First-principles data

BEEF-vdW run on Cu2In in Cmcm, (001)-oriented surface, 8.5 Å film finished: work function = 4.5 eV
r2SCAN run on AuCrTe2 in R-3m, (10-10)-oriented surface, 6.8 Å film finished: work function = 5.0 eV
TM run on Bi2LaY in R-3m, (11-20)-oriented surface, 6.8 Å film finished: work function = 3.6 eV
vdW-DF run on HgTl in Pm-3m, (110)-oriented surface, 13.3 Å film (remark: doubtful) finished: work function = 3.1 eV
LDA run on Ca3Ga4Si2, (110) thin film, about 8 Å thick (on the ordered crystal's own axes), with Y for the outermost Ca finished: work function = 4.3 eV
N12 run on Al2Ga5Zn4 in C2/m, (100)-oriented surface, 10.4 Å film finished: work function = 3.7 eV
r2SCAN run on Co4PtNi4 in I4/mmm, (110) surface, 15.9 Å film finished: work function = 4.7 eV
HSE06 run on Co2MoRh in P3m1, (11-20)-oriented surface, 5.3 Å film finished: work function = 4.2 eV
vdW-DF3-opt2 run on InPt2Sr2 in C2/c, (100)-oriented surface, 19.9 Å film finished: work function = 3.1 eV
r2SCAN run on Pd4Cu in I4/mmm, (110) surface, 5.8 Å film finished: work function = 5.0 eV
HSE12s run on Mo6V in R-3m, (10-11)-oriented surface, 3.7 Å film finished: work function = 3.9 eV
HSE06 run on WMo2CrN4 in P-6m2, (11-20) surface, 7.0 Å film finished: work function = 4.4 eV
vdW-DF3-opt2 run on TiMoSe4 in Cm, sheet, 3 layers finished: work function = 5.9 eV
PBEsol run on Fe4Pd2Pt3 in C2/m, (001)-oriented surface, 7.7 Å film finished: work function = 5.0 eV
HISS run on CoRh in P4/mmm, (110)-oriented surface, 9.2 Å film (remark: doubtful: the run may have ended in a false, metastable or unconverged electronic or spin state) finished: work function = 4.1 eV
HSE06 run on CuLa4Zn in P4/mmm, (110)-oriented surface, 10.5 Å film finished: work function = 2.8 eV
r²SCAN+rVV10 run on Cl4OOsTl in C2/m, atomically thin sheet, 2 layers (remark: doubtful) finished: work function = 6.7 eV
LDA run on AlC2RuZr4 in P-6m2, (11-20)-oriented surface, 8.1 Å film finished: work function = 2.9 eV
HSE06 run on Al3Ca2Pd in P63/mmc, (10-10)-oriented surface, 14.5 Å film finished: work function = 2.9 eV
HSE06 run on Mg2Pd3Sn in P-3m1, (10-10) surface, 11.7 Å film finished: work function = 3.6 eV
PBEsol run on Cu4GaPt in P-3m1, (10-10)-oriented surface, 7.2 Å film finished: work function = 4.9 eV
HISS run on NbCuAl in I4mm, (100) surface, 8.6 Å film finished: work function = 3.8 eV
LDA run on VZrCN in R-3m, (11-20) surface, 4.6 Å film finished: work function = 3.9 eV
r²SCAN+rVV10 run on H3MgNi2 in Cmce, (110)-oriented surface, 8.0 Å film finished: work function = 4.0 eV